First-principles data

Cd3Bi2S2Cl8 (C2/m) by PBE+D3(BJ) -> ρ_calc 4.694 g/cm³, mean nearest-neighbour (NN) spacing 2.612 angstrom, lattice constant a 12.97 angstrom, cell parameter along the b axis 7.548 angstrom, c-axis lattice parameter 9.110 angstrom, conventional unit-cell parameter β 119.0 degrees